First-principles data

Within GGA-PBE, TaNb2C3 (Immm) (-1.2% isotropic strain within the (100) plane) is found to have an average volume per atom of 11 Å³ per atom.